First-principles data

With r2SCAN, we obtain for an In atom (bonded to 5 O; 3.12 Å from the defect) at interstitial H (charge -1; as H on metal; nearest metals Zn at 1.7 Å, In at 1.9 Å, In at 3.1 Å, Zn at 3.2 Å and In at 3.2 Å) in amorphous InGaZnO_x (In/Ga/Zn molar ratio 4/1/1) (remark: not checked against measurements; a learned potential made the glass; usually not the lowest form at this charge; without the cell's charged background, about 0.2 eV higher per unit of positive charge; with the core hole its sign may differ) an initial-state ΔBE(In 1s) vs. the In mean in the defect-free film of -0.19 eV and a defect-induced initial-state shift in the In 1s binding energy of the same atom of 0.19 eV.

With r2SCAN, we obtain for an In atom (bonded to 6 O; to 5 O without the defect; 2.96 Å from the defect) at an O vacancy holding two H (charge +2; as one H on metal and a hydroxyl; the missing O was bonded to 2 In and 2 Zn; nearest metals Zn at 2.2 Å, In at 2.2 Å, Zn at 2.3 Å, In at 2.6 Å and In at 2.9 Å) in a-In-Zn-O (cation ratio In:Zn = 2:1) (remark: not checked against measurements; a learned potential made the glass; includes a lasting rearrangement of the glass; without the cell's charged background, about 0.2 eV higher per unit of positive charge; with the core hole its sign may differ) an initial-state ΔBE(In 1s) vs. the In mean in the defect-free film of 0.38 eV and a defect-induced initial-state shift in the In 1s binding energy of the same atom of 0.11 eV.

With r2SCAN, we obtain for an In atom (bonded to 6 O; 3.95 Å from the defect) at an O vacancy with one H 2.6 Å away (charge -1; as H on metal; the missing O was bonded to 2 In and 1 Ga; the metals nearest to the vacant site are In at 1.4 Å, In at 1.9 Å, Ga at 2.2 Å, In at 3.4 Å and In at 3.4 Å) in a-In-Ga-O (cation ratio In:Ga = 2:1) (remark: not checked against measurements; a learned potential made the glass; metals trap two of the electrons, and in HSE06 such forms are almost never as stable as charge +1; without the cell's charged background, about 0.2 eV higher per unit of positive charge; with the core hole its sign may differ) an initial-state ΔBE(In 1s) vs. the In mean in the defect-free film of -0.43 eV and a defect-induced initial-state shift in the In 1s binding energy of the same atom of -0.04 eV.

With r2SCAN, we obtain for an In atom (bonded to 6 O; 3.91 Å from the defect) at an O vacancy (charge 0; the missing O was bonded to 1 In, 1 Ga and 1 Zn; nearest metals Ga at 1.7 Å, Zn at 1.9 Å, In at 2.4 Å, Zn at 3.0 Å and Zn at 3.5 Å) in amorphous InGaZnO_x (In/Ga/Zn molar ratio 4/2/3) (remark: not checked against measurements; a learned potential made the glass; with the core hole its sign may differ) an initial-state ΔBE(In 1s) vs. the In mean in the defect-free film of -0.21 eV and a defect-induced initial-state shift in the In 1s binding energy of the same atom of 0.01 eV.

Calculations on an In atom (neighbours O at 2.05, 2.05, 2.15, 2.24 and 2.28 Å; nearest metal Zn at 3.06 Å) in amorphous InGaZnO_x (In/Ga/Zn molar ratio 2/1/3) (pristine structure from quench run 4) with r2SCAN (remark: not checked against measurements; a learned potential made the glass) yield an initial-state ΔBE(In 1s) vs. the In mean in the defect-free film of 0.17 eV.

With r2SCAN, we obtain for an In atom (with a share of the trapped electrons; neighbours O at 2.09, 2.22, 2.28 and 2.32 Å; nearest metal In at 2.69 Å; 5.01 Å from the defect) at interstitial H (charge -1; as a hydroxyl; nearest metals Ga at 2.4 Å, Ga at 2.6 Å, In at 2.7 Å, Ga at 2.9 Å and In at 2.9 Å) in amorphous In-Ga oxide (In:Ga = 1:2) (remark: not checked against measurements; a learned potential made the glass; metals trap two of the electrons, and in HSE06 such forms are almost never as stable as charge +1; includes a lasting rearrangement of the glass; without the cell's charged background, about 0.2 eV higher per unit of positive charge; with the core hole its sign may differ) an initial-state ΔBE(In 1s) vs. the In mean in the defect-free film of 0.24 eV and a defect-induced initial-state shift in the In 1s binding energy of the same atom of 0.23 eV.

Calculations on an In atom (neighbours O at 2.04, 2.14, 2.28, 2.41 and 2.58 Å; H at 1.78 Å; nearest metal In at 3.14 Å; 1.78 Å from the defect) at an O vacancy with one H 3.6 Å away (charge -1; as H on metal; the missing O was bonded to 2 In and 1 Zn; the metals nearest to the vacant site are Zn at 1.4 Å, Ga at 1.5 Å, In at 2.4 Å, Zn at 2.9 Å and Zn at 3.5 Å) in a-InGaZnO4 obtained at a quenching rate of 3 K ps⁻¹ with r2SCAN (remark: not checked against measurements; a learned potential made the glass; metals trap two of the electrons, and in HSE06 such forms are almost never as stable as charge +1; without the cell's charged background, about 0.2 eV higher per unit of positive charge; with the core hole its sign may differ) yield an initial-state ΔBE(In 1s) vs. the In mean in the defect-free film of 0.42 eV and a defect-induced initial-state shift in the In 1s binding energy of the same atom of 0.44 eV.

With r2SCAN, we obtain for an In atom (bonded to 5 O; 3.51 Å from the defect) at an O vacancy holding one H (charge +1; as H on metal; the missing O was bonded to 3 In; nearest metals In at 2.1 Å, In at 2.3 Å, In at 2.5 Å, Zn at 3.4 Å and In at 3.5 Å) in amorphous InGaZnO_x (In/Ga/Zn molar ratio 5/1/6) (remark: not checked against measurements; a learned potential made the glass; without the cell's charged background, about 0.2 eV higher per unit of positive charge; with the core hole its sign may differ) an initial-state ΔBE(In 1s) vs. the In mean in the defect-free film of 0.21 eV and a defect-induced initial-state shift in the In 1s binding energy of the same atom of 0.10 eV.